DFT results

* CoRu$_{2}$ [Fm$\bar{3}$m], on the lattice of CoCu2: optB86b-vdW mean density of states in a window of roughly ±0.2 eV centred on E$_{F}$ 1.526 states/eV per atom, ⟨v$_{F}$⟩ 3.245 10⁵ m/s, degree of spin polarisation around E$_{F}$ -15.47 %, highest spin moment of any atom 0.820 μB
* MoSi2-type Au$_{2}$Al: PBE+D3(BJ)-ATM mean density of states in a window of roughly ±0.2 eV centred on E$_{F}$ 0.237 states/eV per atom, ⟨v$_{F}$⟩ 11.60 10⁵ m/s
* MoNbCN [R3m], at 3 GPa: DFT-PBE mean density of states in a window of roughly ±0.2 eV centred on E$_{F}$ 0.385 states/eV per atom, ⟨v$_{F}$⟩ 5.284 10⁵ m/s
* NiTi$_{2}$ [Fm$\bar{3}$m]: revPBE mean density of states in a window of roughly ±0.2 eV centred on E$_{F}$ 1.863 states/eV per atom